First-principles data

crystal, symmetry, case, theory, remark, result
the aqueous reaction S(O)2(OH)(OOH) + GeH2(GeH3)2 → H2SO4 + GeH(OH)(GeH3)2, -, "undissociated molecules at 1 mol/L in pure water, no explicit solvent", ωB97M-V/SMD//B3LYP-D4, checked against only a few measurements, reaction free energy at 25 °C -373.3 kJ mol⁻¹; electronic energy change of the reaction -379.0 kJ mol⁻¹
"Mo(100) surface carrying 15.2 adsorbed fluorine atoms per nm², with no termination before adsorption", -, 0.79 nm² cell, rev-vdW-DF2//r2SCAN+rVV10, r2SCAN+rVV10 missed its lab check on level shifts; r2SCAN+rVV10's magnetism here may be an artefact, work function 6.88 eV; change in work function from the unmodified surface 2.52 eV
amorphous phase of In-Ga-Zn-O with 4:1:1 cation stoichiometry, -, "H atom (of a hydroxyl; nearest O at 0.984 and 1.81 Å; its O has In at 2.12 Å (which has 5 O), In at 2.21 Å (6 O), Zn at 2.36 Å (5 O)) at interstitial H (charge +1; as a hydroxyl; nearest metals Ga at 2.5 Å, In at 2.5 Å, In at 2.5 Å, Zn at 2.7 Å and In at 3.3 Å)", LAK on r2SCAN geometries, "such values missed their lab check, which had only other elements; a learned potential made the glass", C_Q (e²qQ/h) of ²H 0.237 MHz; electric field gradient asymmetry parameter 0.07
the reaction SiHF* → SiH* + F* on Rh(111), -, -, harmonic transition-state theory on RPBE//rev-vdW-DF2, -, "log10 kf(200 °C) in s⁻¹ -0.6; log10 kf(300 °C) in s⁻¹ 1.7; log10 kf(400 °C) in s⁻¹ 3.3; log₁₀(k_−1/s⁻¹), reverse step, per site with θ = 1 for each reacting adsorbate, T = 300 °C 12.0"
cubic copper (Cu), Fm3̄m, "P-P pair (P on Cu's site), 108-site supercell", RPBE on rescaled r2SCAN geometries, "the same calculation in r2SCAN missed its lab check on indium's pairs in Cu and Ag; the two sharing one site, which wasn't tried, may be lower", maximum binding energy among the configurations examined (attraction positive) 0.040 eV
amorphous InGaZnO₄ with a low mass density of 4.75 g cm⁻³, -, "O atom (neighbours Ga at 1.85 Å (which has 4 O), Zn at 2.01 Å (3 O), In at 2.06 Å (4 O)), defect-free, quenched sample 2, 1 eV broadening, energy scale calibrated to ZnO's measured peak", r2SCAN with a full core hole, not checked against measurements; a learned potential made the glass, "O K-edge XANES peak height (absolute cross section, peak 1 of 2) 0.74 Mb; X-ray absorption cross-section σ at the 2nd of 2 O K-edge peaks 1.04 Mb"
the gas-phase dissociative ionization e⁻ + SiF2(NH2) → SiF2⁺ + NH2 + 2 e⁻, -, -, PBE0-D3(BJ)//ωB97X-D3(BJ), not checked against measurements, thermochemical threshold at 0 K 13.27 eV
cubic Al₃Li, Pm3̄m, "randomly placed Li vacancies, 5.8 per 100 lattice sites, or 23% of the Li sites", PBEsol, -, ρ_calc 2.28 g/cm³; ΔV/V0 vs. the defect-free crystal with equal site count (uncertainty ≥ 0.5 percentage points) -1.8 %
"AlN(10-10), with one NH2 on each top Al and one H on each top N", -, "reaction N-H* + ZrCp(NMe2)3 → N-Zr(C5H5)(NMe2)2* + HNMe2 (first ligand exchange), 0.93 nm² cell", HSE06-D3(BJ)//r2SCAN+rVV10, not checked against measurements; includes a rearrangement after desorption, E_des of the gaseous product -0.34 eV
gas-phase dissociative electron attachment e⁻ + Al(CH2Ph)Cl2 → Al(CH2Ph)Cl + Cl⁻, -, -, r2SCAN-D4//ωB97X-D3(BJ), not checked against measurements, thermochemical threshold at 0 K 1.41 eV
Ru, P63/mmc, "under a constant hydrostatic pressure of 8 GPa, in tension along [2-1-10], other stresses relaxed, stress and strain counted from the hydrostatic state", r²SCAN, -, ε_trans along [0001] at ε_axial = +13.8% -3.3 %; ε_trans along [0001] at ε_axial = +15% -3.8 %
β-MoSi2, P6222, interstitial Al, DD-RSH-CAM, a further charge may be stable; a lower state may be missing; this method missed its lab check, lowest stable defect charge state 0.00 e
a-GaZnO (Ga:Zn = 1:2), -, "Zn atom (bonded to 4 O; 3.40 Å from the defect) at an O vacancy holding two H (charge +2; as one H on metal and a hydroxyl; the missing O was bonded to 1 Ga and 3 Zn; nearest metals Ga at 1.9 Å, Zn at 1.9 Å, Zn at 2.1 Å, Zn at 2.8 Å and Zn at 3.3 Å)", r²SCAN, such values missed their lab check; a learned potential made the glass, ⁶⁷Zn NMR quadrupolar coupling parameter C_Q -14.0 MHz; electric field gradient asymmetry parameter 0.87
clean Ru(0001) vs. amorphous HfO₂ with 6.7 OH/nm², -, "initial uptake of HfCl4 after the inhibitor 2,2,6,6-tetramethyl-3,5-heptanedione (enol) (100 Pa; a layer with a one-molecule gap in each cell wherever it stays), precursor at 10 Pa", transition-state theory on r2SCAN+rVV10 (no better than guessing on published processes), "this method missed its lab check on sticking probabilities; first steps on ideal surfaces, not a film's selectivity; one patch of a glass that a learned potential made; this approach missed its lab check on selectivity; uptake on Ru(0001) is rough", log10 of the Ru(0001)/HfO₂ uptake rate ratio at 150 °C 0.0
dried a-SiO₂ slab with a free OH coverage of 1.4 nm⁻² and strained Si exposed at the surface, -, "surface O atom (bonded to Si, and to Mo of the adsorbate; 0.9 Å below the adsorbate-free surface's top heavy atom) beside reacted Mo(NMe2)4 (split into C6H18MoN3 (on O) and C2H6N (on Si)), coverage 0.69 per nm²", r2SCAN on r2SCAN+rVV10 geometries, "one small patch, and a learned potential made the glass; the surface is metastable, as it has a lower form; other products may be lower", ground-state partial charge on O from Bader analysis -1.48 e; Bader charge of O with the core hole (hole charge included) -0.86 e
"NH₂/NH-terminated amorphous Si₃N₄ (4.3 NH₂/nm², 4.3 NH/nm²)", -, "reaction N-H* + Hf(NMe2)4 → N-Hf(NMe2)3* + HNMe2 (Hf(NMe2)4 = tetrakis(dimethylamido)hafnium) at a full inhibitor layer of butyltrihydroxysilane (bound by Si(nBu)(OH)3 + NH2* → SiC4H11O3* + NH3; 3.4 per nm²), 1.16 nm² cell, gas at 10 Pa", transition-state theory on optB88-vdW//r2SCAN+rVV10, "not checked against measurements; from a constrained structure, not a true saddle; its edge-sharing tetrahedra may be unusually reactive; one patch of a glass that a learned potential made; the slab has a lower form; with estimated vibrations", base-10 logarithm of the unimolecular rate constant from the adsorbed state in s⁻¹ at 250 °C -59.6
glassy HfO₂, -, "one Kr atom, at one cell's lowest site, centred 1.68 Å from the nearest atom of the undisturbed glass, closest contact Kr to O 2.65 Å", r2SCAN+rVV10, not checked against measurements; a learned potential made the glass; bonds of the glass change, "incorporation energy E_inc (free-gas reference, negative means bound) 2.26 eV; change in zero-point energy on dissolution 0.03 eV"
"OH/H-terminated Si(100)-(2×1) (one of each per dimer, all OH on the same side of the dimer row)", -, "reaction O-H* + MoO2Cl2 → O-MoO2Cl* + HCl at a full inhibitor layer of (dimethylamino)trimethylsilane (bound by SiMe3(NMe2) + H* → SiC3H9* + C2H7N; 3.4 per nm²), less one molecule per cell,, 1.18 nm² cell", optB88-vdW//r2SCAN+rVV10, not checked against measurements, reaction energy from the separated reactants to the separated products -0.48 eV
"hydroxylated (001) surface of anatase TiO₂, bearing 4.7 terminal OH groups per square nanometre", -, "reaction O-Ti(NMe2)3* + H2O → O-Ti(NMe2)2(OH)* + HNMe2 (co-reactant's ligand exchange; following O-H* + Ti(NMe2)4 → O-Ti(NMe2)3* + HNMe2; the grafted Ti is bonded to one O of the surface), 1.28 nm² cell", transition-state theory on rev-vdW-DF2//r2SCAN+rVV10, r2SCAN+rVV10 missed its lab check on barriers; a barrierless path may exist; a higher saddle may lie on the way; a lower path may exist, "log rate (base 10, s⁻¹ per free site) with the gas at 1 Torr as the initial state, at 100 °C -0.2; log rate (base 10, s⁻¹ per free site) with the gas at 1 Torr as the initial state, at 200 °C 0.3; log rate (base 10, s⁻¹ per free site) with the gas at 1 Torr as the initial state, at 300 °C 0.6; log rate (base 10, s⁻¹ per free site) with the gas at 1 Torr as the initial state, at 400 °C 0.9; log k (base 10, s⁻¹) referenced to the adsorbed state, T = 100 °C 2.7; log k (base 10, s⁻¹) referenced to the adsorbed state, T = 200 °C 4.8"
interstitial O in amorphous In-Ga-Zn-O with an In:Ga:Zn atomic ratio of 1:2:1, -, "at a site where it rests at charge 0 as a peroxide ion, with O bonded to In at 2.11 Å, Zn at 2.11 Å, and O bonded to Ga at 1.85 Å, In at 2.32 Å, Fermi level at the conduction band minimum, against ½O2", DD-PBE0, "a learned potential made the glass; not checked against measurements, and a related check on crystals missed; one site in one model", formation energy of the defect in the 0 charge state 1.22 eV; formation energy of the defect in the -2 charge state -2.41 eV
CaCu5-type SrCu₅, P6/mmm, -, PBEsol + Boltzmann transport, the same calculation in r2SCAN missed its lab check, "electron mean free path in the a direction at 295 K, as the ρλ product over the electron-phonon resistivity 9.62 nm; phonon-limited electron mean free path at 295 K along the c axis, calculated as ρλ divided by the phonon-limited resistivity 9.81 nm; current-weighted average electronic mean free path in the a direction at 295 K 11.5 nm; current-weighted electron MFP along c at 295 K 10.6 nm"
Ir–ring bond cleavage in Ir(cyclo[C(CHCH₃)CHCHCHCH])(CO)₂* on Ir(111) to give adsorbed Ir(CO)₂ and adsorbed cyclo[C(CHCH₃)CHCHCHCH], -, -, rev-vdW-DF2, this method missed its lab check, activation energy (Ea) relative to the adsorbed reactant state 0.65 eV
an isolated pair of neutral Hf and Bi atoms, -, "lowest electronic state found, relative to the separate atoms", scalar-relativistic MP2, "not checked against measurements; lacks spin-orbit coupling, which matters here", V(r = 2 Å) 3.010 eV; V(r = 2.2 Å) -0.775 eV; V(r = 2.4 Å) -1.925 eV
reaction Ti(N(CH3)2)2Cl* → Ti(N(CH3)2)2* + Cl* on N/Ti-terminated TiN(100), -, -, harmonic transition-state theory on optB88-vdW//rev-vdW-DF2, the same calculation in rev-vdW-DF2 missed its lab check on barriers, "log10 kf(200 °C) in s⁻¹ 2.6; log10 kf(300 °C) in s⁻¹ 4.5; log10 kf(400 °C) in s⁻¹ 5.7; log₁₀(k_−1/s⁻¹), reverse step, per site with θ = 1 for each reacting adsorbate, T = 300 °C 9.7"
gaseous Ru(O2CH)2⁻, -, "doublet, anion of: bis(formato)ruthenium", ωB97X-D3(BJ), a ground state's spin is unsure, charge on the Ru atom from Hirshfeld population analysis (HPA) 0.05 e; Hirshfeld charge on each formato ligand -0.52 e; spin population (Hirshfeld) of the ruthenium atom 0.97; Hirshfeld spin population on each formato ligand 0.01
solid Mo(C8H10)(CO)3 (C8H10 has SMILES Cc1cccc(C)c1), -, "molecular crystal, space group P21/m, 2 formula units per primitive cell, hypothetical packing copied from the Cr analogue", r2SCAN+rVV10//rev-vdW-DF2, the same calculation in rev-vdW-DF2 missed its lab check on differences between like compounds, "static energy of sublimation ΔE_sub, phonons and molecular vibrations excluded 117.5 kJ mol⁻¹; enthalpy of sublimation at 298 K 111.5 kJ mol⁻¹"
cubic Ir₃Sn₇, Im3̄m, r2SCAN structure, HSE06, "its Fermi surface is small, so slight doping could change this greatly", "resistivity–mean free path product, constant-λ approximation 347 ×10⁻¹⁶ Ω m²"
gas-phase reaction ZnH(OiPr) → Zn + iPrOH, -, -, r2SCAN-D4//PBE0-D3(BJ), not checked against measurements, ΔH_rxn at 298 K 49.0 kJ mol⁻¹
amorphous phase of In-Ga-Zn-O with 2:1:1 cation stoichiometry, -, "In atom (bonded to 5 O; 3.98 Å from the defect) at an O vacancy holding one H (charge +1; as H on metal; the missing O was bonded to 3 In and 1 Zn; nearest metals Zn at 1.9 Å, In at 2.1 Å, In at 2.5 Å, In at 2.6 Å and Zn at 3.5 Å)", r²SCAN, "not checked against measurements; a learned potential made the glass; without the cell's charged background, about 0.2 eV higher per unit of positive charge; with the core hole its sign may differ", "In 1s binding energy shift without final-state effects, relative to the In average in the defect-free film -0.04 eV; change in the atom's initial-state In 1s binding energy on introducing the defect 0.08 eV"
the reaction Ni(iPr-dad)* + O* → Ni(CH3CH(CH3)NCHCHNC(CH3)CH3)* + OH* on Ni(111), -, "iPr-dad: 1,4-diisopropyl-1,4-diazabutadiene", r2SCAN+rVV10//rev-vdW-DF2, the same calculation in rev-vdW-DF2 missed its lab check, E_act vs. separately adsorbed reactants 0.71 eV
gaseous Cu(dmap)⁻, -, "doublet, anion of: (1-dimethylamino-2-propoxo)copper", ωB97X-D3(BJ), -, zero-point energy 4.640 eV
Gd-doped polar orthorhombic Hf₀.₅Zr₀.₅O₂ (Pca2₁) with Gd on 6.25% of cation sites and charge-compensating vacancies on 1.56% of O sites, -, "clamped to the polar phase's (111) plane at +3% biaxial strain, in its own lowest orientation, one quasi-random Hf15Zr15Gd2O63 cell", r2SCAN+rVV10, -, "volume per cation 35.04 Å³; σ∥ (mean in-plane stress, tensile positive) 8.1 GPa"